DFT results

crystal & system & method & remark & result \\
\hline
interstitial oxygen close to the interface between Al$_{2}$O$_{3}$ and Al$_{0.25}$Ga$_{0.75}$N(0001) & 0.9 Å into the amorphous Al2O3 from interface 1, the Ga face, (0001), of Al0.25Ga0.75N against Al2O3, bonded to 3 Al at charge +1, bonded to 3 Al at charge -2 & HISS & one site in one model; the defect moves or rebonds away from this site; the same calculation in HSE06 missed its lab check & defect transition level (0/-2) above E$_{V}$ of Al$_{0.25}$Ga$_{0.75}$N 2.27 eV \\
Ga_Si defect near the interface of SiO$_{2}$ with the polar faces of Al$_{0.25}$Ga$_{0.75}$N & 1.8 Å into the amorphous SiO2 from interface 1, the metal face, (0001), of Al0.25Ga0.75N against SiO2, at a site bonded to 4 O & HISS & one site in one model; involves a charge at which the stack's own anions bond to each other; the same calculation in HSE06 missed its lab check & defect transition level (+1/0) above E$_{V}$ of Al$_{0.25}$Ga$_{0.75}$N 1.13 eV \\